Crystal & System & lab value & Method & Lattice constant a [Å] & Lattice constant c [Å] & Density [g/cm³] & Mean distance to the nearest neighbour [Å] & Shortest distance from Ta to its first shell of neighbours [Å] & Longest distance from Ta to its first shell of neighbours [Å] \\
\hline
6R-TaSe2 & +1% uniaxial strain along [11-20] & unstrained TaSe2 (6R, R3m): a = 3.455 Å; unstrained TaSe2 (α): density 8.6 g/cm³ & r2SCAN+D3(BJ) & 3.468 & 37.81 & 8.521 & 2.587 & 2.585 & 2.601 \\